Q: What does r2SCAN+rVV10 give for an inhibitor layer of benzaldehyde (bound by benzaldehyde → C7H5O* + ½ H2) on clean Cu(111) (1.48 nm² periodic slab, molecular surface concentration 0.7 nm⁻²) (remark: this layer may not form)?
A: The mean surface-adsorbate O-Cu bond length is 2.08 Å, the mean surface-adsorbate C-Cu bond length is 2.16 Å, the mean qB of the largest adsorbed fragment of each molecule is -0.44 e and the dipole moment change per cell with respect to the uninhibited surface (positive end outward = positive) is 0.39 e Å.

Q: What does r2SCAN+rVV10 give for a full inhibitor layer of acetylacetone (enol) (bound by Hacac + OH* → C5H7O2* + H2O) on Cu₂O(100) with 5.6×10¹⁴ cm⁻² bridging OH (copper native oxide model) (1.43 nm² periodic slab, molecular surface concentration 2.8 nm⁻²)?
A: The mean surface-adsorbate O-Cu bond length is 2.00 Å, the mean qB of the largest adsorbed fragment of each molecule is -0.74 e and the dipole moment change per cell with respect to the uninhibited surface (positive end outward = positive) is 0.92 e Å.